With DD-r2SCAN, we obtain for a silver substitutional on silicon (Ag<sub>Si</sub>) in beta-silicon carbide (total magnetic moment 2 μB for q = -1 and 1 μB for q = -2) (remark: the spin is unsure; such values missed their lab check) a lattice relaxation energy in charge state -1, starting from the relaxed structure of charge state -2 of 0.26 eV, a HR factor, q = -1, starting at the q = -2 geometry of 4.0, a 1D effective phonon energy ħΩ, charge -1, -1/-2 CCD of 55 meV, a lattice relaxation energy in charge state -2, starting from the relaxed structure of charge state -1 of 0.27 eV, a HR factor, q = -2, starting at the q = -1 geometry of 4.0 and a 1D effective phonon energy ħΩ, charge -2, -1/-2 CCD of 58 meV. With HISS, we obtain for a defect pair of a tungsten substitutional on hafnium and a silicon substitutional on hafnium (W<sub>Hf</sub>–Si<sub>Hf</sub>) in m-hafnia (total magnetization (μB): 2 for q = 0, 1 for q = -1, metastable minimum for q = -1) (remark: such values missed their lab check) a lattice relaxation energy in charge state 0, starting from the relaxed structure of charge state -1 of 1.10 eV, a HR factor, q = 0, starting at the q = -1 geometry of 36, a 1D effective phonon energy ħΩ, charge 0, 0/-1 CCD of 25 meV, a lattice relaxation energy in charge state -1, starting from the relaxed structure of charge state 0 of 0.90 eV, a HR factor, q = -1, starting at the q = 0 geometry of 30 and a 1D effective phonon energy ħΩ, charge -1, 0/-1 CCD of 23 meV. With HSE06, we obtain for Sn on Si's site next to interstitial Ni in diamond cubic Si (Fd-3m) (net spin 1 μB at charge +1 and 0 μB at charge 0) (remark: the pair isn't bound at some charges; such values missed their lab check) a lattice relaxation energy in charge state +1, starting from the relaxed structure of charge state 0 of 0.10 eV, a HR factor, q = +1, starting at the q = 0 geometry of 5.7, a 1D effective phonon energy ħΩ, charge +1, +1/0 CCD of 17 meV, a lattice relaxation energy in charge state 0, starting from the relaxed structure of charge state +1 of 0.09 eV, a HR factor, q = 0, starting at the q = +1 geometry of 5.8 and a 1D effective phonon energy ħΩ, charge 0, +1/0 CCD of 16 meV.